## C7H4Cl2Se in P2_1/m, No. 11
r2SCAN+D3(BJ) results
mean distance from the Cl site to its first shell of neighbours: 1.733 Å

## BaSrTe2 in P4/mmm
PBEsol results
elastic constant C33: 82.06 GPa
elastic constant C44: 12.45 GPa
Poisson's ratio (Hill average): 0.258
longitudinal speed of sound in a polycrystal: 3.423 km/s
transverse speed of sound in a polycrystal: 1.954 km/s
elastic Debye temperature: 190.3 K

## Al1 Ga1 Nb6 in Pm-3, No. 200
PBEsol results
formation energy: -0.2 eV/atom

## Pb5 Se6 in C2/m, No. 12
r2SCAN results
formation energy: -0.5 eV/atom

## Ca2Au5Al2 in P4/mmm, -1% biaxial strain in the (100) plane
r2SCAN results
energy relative to the unstrained cell: 1.915 meV/atom
mean in-plane stress, positive in tension: -1.369 GPa

## Bi1 Lu4 S4 Sb1 in P4/mmm, No. 123
HSE06 results
remark: doubtful
density of states within about 0.2 eV of the Fermi level: 0.410 states/eV per atom

## Co1 Cr1 Mn14 in P4/mmm, No. 123
MACE-MPA-0 (machine-learned potential) results
elastic constant C44: 105.7 GPa
Poisson's ratio (Hill average): 0.307
longitudinal speed of sound in a polycrystal: 4.756 km/s
transverse speed of sound in a polycrystal: 2.509 km/s
elastic Debye temperature: 372.7 K

## YInCO in R-3m
PBEsol results
bulk modulus: 136 GPa

## Br4 Ge1 in C2/c, No. 15
r2SCAN+D3(BJ) results
remark: doubtful
hole mass (harmonic mean over directions): 3.665 m_e

## PdSn4 in Ccce, +1% uniaxial strain along [100]
PBEsol+DMFT results
largest lasting moment of a d shell in the paramagnet: 0.009 μB
largest instantaneous moment of a d shell: 0.725 μB
mass enhancement of the quasiparticles: 1.004

## TaTiSi in P4/nmm, on the lattice of ZrTiSi
PBEsol results
density of states within about 0.2 eV of the Fermi level: 0.564 states/eV per atom

## InZr3C2 in P63/mmc
PBEsol results
density of states within about 0.4 eV of the Fermi level: 0.290 states/eV per atom